Q: What does HSE06 give for O vacancy decorated with 2 H atoms near the amorphous HfO2/amorphous SiO2 interface (within non-crystalline HfO2, 5.5 Å from interface no. 1) (remark: one site in one model)?
A: The net spin moment of the cell at charge +1 is 1 μ_B and the max. Hirshfeld spin per atom (Hf, q = +1) is 0.33 μ_B.

Q: What does HSE06 give for Zn_Hf defect in a free-standing 1T-HfS2 monolayer (remark: such sites, shapes and spins missed their lab check)?
A: The total spin moment, charge state 0 is 0.0 μ_B, the shortest Zn–S bond length, charge state 0 is 2.26 Å, the Zn Bader charge, charge state 0 is 0.95 e, the total spin moment, charge state -1 is 1 μ_B, the shortest Zn–S bond length, charge state -1 is 2.37 Å and the Zn Bader charge, charge state -1 is 1.02 e.